| crystal | symmetry | method | computed band gap E_g [eV] |
|---|---|---|---|
| CdS2Zn | Pmn21, orthorhombic | HSEsol | 2.40 |